formula & symmetry & method & result \\
\hline
Hf2Ti3O10 & R-3m & r²SCAN+rVV10 & calculated electronic band gap 1.86 eV \\
Zr4Ti3N7 (zirconium titanium nitride) & C2/m & MACE-MPA-0 (machine-learned potential) & cell volume per atom 11.2 A^3/atom \\